Calculated properties

α-In2Se3-structured Al2Te3 single layer, polar start, lower cation fourfold and upper cation sixfold coordinated, relaxed
functional: r2SCAN+rVV10
remark: not checked against measurements
d_min(Al–Te) for Al with CN = 4: 2.54 Å
longest Al-Te distance for 4-coordinate Al: 2.67 Å
d_min(Al–Te) for Al with CN = 6: 2.73 Å
longest Al-Te distance for 6-coordinate Al: 2.91 Å